Computed values

1. orthorhombic Ba3CaSi2 (space group Ibam), barium vacancy (V(Ba)), Wyckoff position 4a (0, 0, 0.25): r²SCAN with HSE06 band edges (remark: further charges may be stable) transition level above valence band (-1/-2) 0.09 eV, transition level below conduction band (-1/-2) 0.25 eV